α-Al₂O₃, Na dopant on an Al site (NaAl), charge -1, spin 1/2, about C1 symmetry, nucleus: Al with 6 O at 1.86 to 1.97 Å, 2.92 Å from the atom with the most spin by HSE06 hybrid DFT -> e²qQ/h of ²⁷Al 1.30 MHz, η 0.14, net unpaired spin inside the atomic Voronoi polyhedron -0.003 electrons, PAW-sphere s spin population of the atom -0.001 electrons, local p-channel spin population (PAW-sphere projection) -0.001 electrons